compound & space group & functional & average distance d_avg from Au to the 9 nearest atoms [Å] & average distance d_avg from Ag to the 9 nearest atoms [Å] \\
\hline
Ag₅Au₃CuSn₂ & #8 & DFT-r2SCAN & 2.844 & 2.883 \\